First-principles data

1. titanium monosilicide (space group Cmmm), +4.5% biaxial strain in the (001) plane: DFT (LDA) lowest optical-branch frequency at the BZ center (negative for an imaginary mode) 123.9 cm-1
2. TaSiGeC (space group R3m): PET-OMAD-S (machine-learned potential) lowest optical-branch frequency at the BZ center (negative for an imaginary mode) 12.87 cm-1
3. RuIrGeSi (space group P4mm), -1% biaxial strain in the (001) plane: DFT-PBEsol lowest optical-branch frequency at the BZ center (negative for an imaginary mode) 49.19 cm-1
4. LiCaGaAs2 (space group P3m1), -2.4% biaxial strain in the (0001) plane: PBE+D3 lowest optical-branch frequency at the BZ center (negative for an imaginary mode) 83.47 cm-1
5. ordered Hg0.5Zn0.5Se (space group P3m1), -1% uniaxial strain along [0001]: DFT-PBEsol lowest optical-branch frequency at the BZ center (negative for an imaginary mode) 26.40 cm-1
6. β-Zr2N2S: DFT-r2SCAN lowest optical-branch frequency at the BZ center (negative for an imaginary mode) 71.21 cm-1, average ε_∞ 8.586, n_avg (long-wavelength limit, mean over directions) 2.930
7. ZrGe2SiO8 (space group Cmmm), -0.8% biaxial strain in the (001) plane: DFT-PBEsol lowest optical-branch frequency at the BZ center (negative for an imaginary mode) -94.36 cm-1, average ε_∞ 4.528, n_avg (long-wavelength limit, mean over directions) 2.128
8. Os (space group P63/mmc), +2% uniaxial strain along [11-20]: DFT-PBEsol lowest optical-branch frequency at the BZ center (negative for an imaginary mode) 165.3 cm-1
9. IrSi2 (space group Fm-3m), -2.4% uniaxial strain along [001]: DFT-PBEsol lowest optical-branch frequency at the BZ center (negative for an imaginary mode) 268.0 cm-1
10. lithium metaniobate (space group R3m): DFT-PBE lowest optical-branch frequency at the BZ center (negative for an imaginary mode) 153.0 cm-1, average ε_∞ 4.765, n_avg (long-wavelength limit, mean over directions) 2.183, refractive index difference n_e − n_o -0.155; vs observed: LiNbO3 (R3c): electronic permittivity 4.5 (single crystal, at 1060 nm, square of refractive index at 1.06 um), refractive index 2.15 (at 1300 nm), size of the birefringence 0.09 (single crystal, at 589 nm)
11. ZrSnTe (space group P4/nmm), on the lattice of ZrGeTe: DFT (LDA) lowest optical-branch frequency at the BZ center (negative for an imaginary mode) 98.32 cm-1
12. trimagnesium diphosphide (space group P-3m1): PET-MAD-S 1.6 (machine-learned potential) lowest optical-branch frequency at the BZ center (negative for an imaginary mode) 162.4 cm-1